* cubic BAs (F-43m): r²SCAN, under hydrostatic pressure bulk modulus K under hydrostatic loading 141 GPa
* tetragonal Ca3HgC2 (P4/mmm): r²SCAN ΔEf -0.30 eV atom⁻¹
* trigonal ordered Hf0.5Ti0.5S2 (P-3m1): an independent-particle absorption spectrum (r²SCAN+D4, shifted to HSE06's gap) (remark: by direct transitions alone, 0.16 eV above the indirect gap) optical absorption edge taken at α = 1 μm⁻¹ 1.36 eV
* rhombohedral Cs4Ag3Cl3 (R-3m), wavelength: 633, thickness: 10: r²SCAN, from the optical spectrum intraband plasma energy ħω_p 3.22 eV
* rhombohedral Hf2CN (R-3m): r²SCAN computed electronic band gap 0.00 eV
* NbIrSn (F-43m): LDA magnetic moment 0.00 μB per atom
* tetragonal Ca2Pt7AlP3 (I-4m2): r²SCAN computed electronic band gap 0.00 eV
* cubic double perovskite Cs2BiAuBr6: r²SCAN+rVV10 average volume per atom 35.3 Å^3/atom